Computed values

Calculations on XeF4 (I4/m) (at 4 GPa) with G0W0+BSE yield a binding energy E_bind of the lowest momentum-direct exciton of 2.611 eV, an E_opt (first bright exciton) of 5.768 eV and a refractive index n at 589 nm with electron-hole interaction of 1.727.

Calculations on BaGeS2O8 (R-3m) with HSE06+BSE yield a binding energy E_bind of the lowest momentum-direct exciton of 0.870 eV, an E_opt (first bright exciton) of 4.566 eV and a refractive index n at 589 nm with electron-hole interaction of 1.947.

With HSE06+BSE, we obtain for GaInCl6 (C2) a binding energy E_bind of the lowest momentum-direct exciton of 1.585 eV, an E_opt (first bright exciton) of 4.208 eV, an energy at which optical absorption first reaches 10 per micrometre of 4.097 eV, an optical reflectance for 589 nm light of 10.35 % and a refractive index n (λ = 589 nm) of 1.948.

With G0W0+BSE, we obtain for TiZr2HfO8 (C222) (+3% (010) biaxial strain) a binding energy E_bind of the lowest momentum-direct exciton of 0.554 eV and a refractive index n at 589 nm with electron-hole interaction of 2.202.